Calculated properties

Formula  Symmetry  System  Theory  Remark  Substitution energy E_sub [eV]
In3RhMg12  P4/mmm, tetragonal  Pb_In (site 2 of 2), substituted fraction x = 1/6  MACE-MPA-0 (machine-learned potential)  -  0.10
fluorite-type Al2Pt  -  Ti_Pt, substituted fraction x = 1/8  HSE06 hybrid DFT  -  5.07
NbAsTe  C2/m  W substituting for Nb, 1 in 10  DFT (PBEsol)  -  1.90
güggenite (Cu2MgO3)  -  F_O (4-fold site), substituted fraction x = 1/24  r2SCAN meta-GGA  -  -0.75
2H-Ge  -  Pt_Ge, substituted fraction x = 1/36  optPBE-vdW  doubtful: it includes the strain energy of another functional's geometry  0.13
Sc4BBi2  I4/mmm, tetragonal  Sb_Bi, substituted fraction x = 1/10  N12  doubtful: it includes the strain energy of another functional's geometry  -0.45
chalcopyrite CuAlSe2  No. 122  boron replacing copper, 1 in 8  DFT (PBEsol)  -  3.89
ordered Sn0.2Si0.8  Imm2, orthorhombic  Pb_Sn, substituted fraction x = 1/10  r2SCAN meta-GGA  -  0.63
K2LiScCl6  I4/m  Ba substituting for K, 1 in 10  r2SCAN+rVV10  -  -0.65
K2HF  P4/mmm, tetragonal  Cs_K (next to 4 F and 2 H), substituted fraction x = 1/16  mBEEF  doubtful: it includes the strain energy of another functional's geometry  0.33
Zn6SSe5  Pmm2  In substituting for Zn (site 3 of 4), 1 in 24  r2SCAN meta-GGA  -  1.75
ZnSnMg2O4  Pmm2, orthorhombic  Au_Zn, substituted fraction x = 1/4  PET-OMat-S+D3(BJ) (machine-learned potential)  -  2.08
VRuRhZn  F-43m  Mo substituting for V, 1 in 8  optB86b-vdW  doubtful: it includes the strain energy of another functional's geometry  1.15
Ni3C  R-3c  Ir substituting for Ni, 1 in 24  DFT (PBEsol)  -  0.61
HfZrSe2Te2  P3m1  Nb substituting for Zr (site 1 of 2), 1 in 6  PET-OMAD-S (machine-learned potential)  doubtful: it includes the strain energy of another functional's geometry  1.68
V2Zr  P63/mmc, hexagonal  Mo_V (site 2 of 2), substituted fraction x = 1/24  r2SCAN+D3(BJ)  -  -0.64
BiPd4BaP2  P4/mmm, tetragonal  Pb_Bi, substituted fraction x = 1/4  PET-OMat-S (machine-learned potential)  -  -0.07
CaGeO3 wollastonite  -  Pb_Ge (site 3 of 3), substituted fraction x = 1/6  DFT-LDA  doubtful: it includes the strain energy of another functional's geometry  3.58
AlTi8  I4/mmm, tetragonal  Hf_Ti (next to 2 Al and 10 Ti), substituted fraction x = 1/24  PET-OMat-S (machine-learned potential)  -  0.19
ZrS  P4/nmm, tetragonal  Fe_Zr, substituted fraction x = 1/16  DFT (PBEsol)  -  2.11
Al2Zn3Ag2  C2/m, monoclinic  Ga_Al, substituted fraction x = 1/8  PET-OMAD-S (machine-learned potential)  -  0.06
Ti5Ta3N4  P4mm  O substituting for N (site 4 of 4), 1 in 16  r2SCAN meta-GGA  -  -1.19
SnAg6Sb  P4/mmm, tetragonal  In_Sn, substituted fraction x = 1/4  AM05  doubtful: it includes the strain energy of another functional's geometry  -0.02
chalcopyrite AlAgSe2  -  C_Se, substituted fraction x = 1/16  TPSS  doubtful: it includes the strain energy of another functional's geometry  4.16
InMg3  P63/mmc, hexagonal  Ge_In, substituted fraction x = 1/12  r2SCAN+rVV10  doubtful  0.21
AlV2C MAX phase  P63/mmc, hexagonal  Mo_Al, substituted fraction x = 1/8  r2SCAN meta-GGA  -  1.15
RhNiCu2Al4  C2  Pt substituting for Ni, 1 in 4  DFT (PBEsol)  -  -0.59
WPd3Cu2  P4/mmm  V substituting for W, 1 in 4  DFT-LDA  doubtful: it includes the strain energy of another functional's geometry  -0.32
ZnZrHfMg  P4mm, tetragonal  Ta_Hf, substituted fraction x = 1/8  r2SCAN meta-GGA  -  0.63
rhombohedral double perovskite TaBiBa2O6  -  Na_Ta, substituted fraction x = 1/4  GAM  doubtful: it includes the strain energy of another functional's geometry  8.03
ZrS2  P63mc, hexagonal  Y_Zr, substituted fraction x = 1/8  PET-OMat-S+D3(BJ) (machine-learned potential)  -  0.46
Nb4Ti2N3  Cm, monoclinic  Hf_Nb (site 3 of 3), substituted fraction x = 1/12  DFT (PBEsol)  -  -0.19